Calculated properties

rev-vdW-DF2 gives MoOCl4 adsorbed on Mo(110) with a precoverage of 3.6 C2H5 nm⁻² (periodic surface cell of 1.12 square nanometres) (remark: the layer rearranges into a higher form than its reference, and a lower one may exist; an adsorbed state may be short-lived; it may split as it lands) a shortest bond from adsorbate Mo to surface Mo of 2.51 Å, a shortest bond from adsorbate Cl to surface Mo of 2.50 Å, a shortest bond from adsorbate O to surface Mo of 2.08 Å, a longest Mo-Cl bond length within the adsorbate of 2.59 Å and a Mo-O bond length within the adsorbate of 2.14 Å.